DFT results

a single Sn adatom on α-cristobalite SiO2(101) with 4.9 F per nm², unreacted with the surface; rev-vdW-DF2 (remark: the same calculation in r2SCAN+rVV10 missed its lab check; the program warned about an electronic state); −E_ads, relative to the free atom (positive for stable adsorption): 0.26 eV
isolated neutral S–Xe atom pair, minimum-energy electronic state among those found; scalar-relativistic r2SCAN; E_HOMO at R = 3.25 Å: -6.16 eV
melt-quenched amorphous InGaZnO4 (quench rate 270 K/ps), H atom (neighbours Zn at 1.79 Å (which has 4 O); nearest O at 2.00 and 2.31 Å) with the most spin in its sphere at interstitial H (charge 0; as H on metal; nearest metals Zn at 1.8 Å, Ga at 2.3 Å, Zn at 2.4 Å, Ga at 2.5 Å and Ga at 3.3 Å); HSE06 on r2SCAN geometries (remark: a learned potential made the glass; the structure isn't a minimum in HSE06; this form is never the stable one in HSE06); Fermi contact term of the ¹H hyperfine interaction: 1055 MHz; smallest-magnitude eigenvalue of the ¹H hyperfine matrix: 1051 MHz; intermediate-magnitude principal value of the ¹H hyperfine tensor: 1057 MHz; ¹H HFCC (largest-magnitude principal component): 1058 MHz
2×1-reconstructed Si0.5Ge0.5(100) surface, one H per dimer atom, etch step (*Ge)2(*SiH)GeH + HF(g) + H2O(g) → (*Ge)2(*SiH)GeF + H2(g) + H2O(g) (HF replacing H, with H2O as the proton's relay), surface unit cell of 1.22 nm²; transition-state theory on ωB97M-V//r2SCAN+rVV10 (remark: r2SCAN+rVV10 missed its lab check on barriers; one random arrangement of the alloy); log10 of the rate constant (s⁻¹) from the adsorbed state at 25 °C: -16.7; log10 of the rate constant (s⁻¹) from the adsorbed state at 250 °C: -4.2; log10 of the rate constant (s⁻¹) from the adsorbed state at 600 °C: 2.5
β-Si3N4(0001) with 6.0 F and 6.0 NH per nm² and adsorbed N2, intact molecule, surface coverage 0.67 nm^-2; rev-vdW-DF2//r2SCAN+rVV10 (remark: not checked against measurements); ΔE_ads (negative means binding): -0.14 eV
SiO* + * → O* + Si* on Ru(10-11), with * a surface site; rev-vdW-DF2 (remark: this method missed its lab check); activation energy from the adsorbed reactant: 0.42 eV; energy of the activated complex relative to the reactant in the gas phase: -3.07 eV
gas-phase reaction B(vinyl)3 → BH(vinyl)2 + C2H2; ωB97M(2)//PBE0-D3(BJ) (remark: not checked against measurements); one-step activation enthalpy at 298 K: 207.1 kJ/mol
4H-SiC (P63mc) with Sb on 2.78% of the Si sites (1.3×10²¹ cm⁻³), periodic array of neutral dopants, site beside 4 C (quasi-cubic), at the undoped r2SCAN lattice, site symmetry 3m, no spin-orbit coupling; LAK on r2SCAN geometries (remark: not checked against measurements; another form is close in energy, and other methods may prefer it); ε_F − ε_c: 0.374 eV